Simulation summary

- α-Al2O3 (#167), Hf-Mg pair (Hf_Al–Mg_Al), -1 charge state, S = 1/2, symmetry close to C3: DD-PBE0 on HSE06 geometries spin population summed over all Al atoms 0.03 electrons, spin population summed over all Hf atoms 0.63 electrons, spin population summed over all Mg atoms 0.01 electrons, spin population summed over all O atoms 0.32 electrons
- AlN, Tc-on-Al substitution, defect charge -2, total spin 2, approximate point group Cs: PBEsol on HSE06 geometries spin population summed over all Al atoms 0.47 electrons, spin population summed over all N atoms 0.84 electrons, spin population summed over all Tc atoms 2.69 electrons